Simulation summary

Mg diffusion along the coincidence interface of Ir(111) with Ti-terminated TiN(111) (matched at 16:13 surface cells, rotated by 13.9°, TiN strained by 0.8% and 0.8%) was studied in PBEsol (remark: the same calculation in r2SCAN missed its lab check; an idealized interface; metastable, as the host can rebuild around the defect), where its energy of the pair of substitutional Mg and a vacancy on Ir sites above the most stable state of Mg there equals 1.42 eV.